Calculated properties

When Ba2SrNa in Cmmm is calculated with GGA-PBEsol (remark: doubtful: it relaxed to a cell whose proportions differ from the given one's by over 8%), the N(E) within ~0.2 eV of E_F is 1.411 states/eV per atom, the average v_F is 2.136 10⁵ m/s, the directionally averaged bare plasma frequency is 2.442 eV, the basal-plane Drude plasma energy ħω_p is 2.598 eV, the Drude plasma energy ħω_p along the c axis is 2.093 eV and the (ρλ)_avg over directions is 25.67 10⁻¹⁶ Ω m². We ran HISS on ScFe in Pm-3m and found that its N(E) within ~0.2 eV of E_F is 0.915 states/eV per atom, its spin polarization near E_F is -60.34 % and its maximum local spin moment is 3.082 μ_B. When MgBeSbH in P3m1 is calculated with WC, the N(E) within ~0.2 eV of E_F is 0.130 states/eV per atom. When YAuSn in No. 186 is calculated with r²SCAN, the N(E) within ~0.2 eV of E_F is 0.178 states/eV per atom. When IrRhCuGa in No. 216 is calculated with MN12-L, the N(E) within ~0.2 eV of E_F is 0.770 states/eV per atom and the average v_F is 4.538 10⁵ m/s. When ScPtSn in F-43m is calculated with LDA, the N(E) within ~0.2 eV of E_F is 0.902 states/eV per atom and the average v_F is 3.468 10⁵ m/s. We ran r²SCAN+D3(BJ) on vanadium(IV) telluride in No. 186 and found that its N(E) within ~0.2 eV of E_F is 0.688 states/eV per atom, its spin polarization near E_F is 74.42 % and its maximum local spin moment is 1.629 μ_B. We ran revTPSS on MoRu in No. 221 (with the lattice vectors of VRu) and found that its N(E) within ~0.2 eV of E_F is 1.807 states/eV per atom and its average v_F is 3.794 10⁵ m/s. We ran HSE06 on Pd5Sn in No. 12 and found that its N(E) within ~0.2 eV of E_F is 0.348 states/eV per atom. We ran GGA-PBEsol on BaPdP in No. 194 (with the lattice vectors of BaCuP) and found that its N(E) within ~0.2 eV of E_F is 0.642 states/eV per atom, its directionally averaged bare plasma frequency is 4.602 eV, its basal-plane Drude plasma energy ħω_p is 5.518 eV, its Drude plasma energy ħω_p along the c axis is 1.626 eV, its (ρλ)_avg over directions is 14.75 10⁻¹⁶ Ω m² and its basal-plane ρλ is 10.70 10⁻¹⁶ Ω m². When Nb3N in No. 187 (with the lattice vectors of Re3N) is calculated with HISS, the N(E) within ~0.2 eV of E_F is 0.575 states/eV per atom and the average v_F is 4.629 10⁵ m/s. We ran rVV10 on ZrTi2SSe5 in No. 8 and found that its N(E) within ~0.2 eV of E_F is 0.224 states/eV per atom.